First-principles data

Task: estimate the DFT (r2SCAN) result for the Si_Ga-V_Ga complex in gallium nitride (charge state -2, C1 symmetry) (remark: the defect has a further local mode, which wasn't calculated).
Answer: length of the shortest Si–N bond at the defect center 1.688 angstrom and net integrated spin magnetization 0 μB